| Crystal | Space group | Case | Theory | Calculated smallest direct gap [eV] |
|---|---|---|---|---|
| (11-20) PbSbAsO6 surface | P312, No. 149 | 10.3 Å thick film | DFT-LDA | 2.343 |
| (11-20) GaInAsSb surface | R3m, No. 160 | 4.4 Å thick film | DFT (PBEsol) | 1.558 |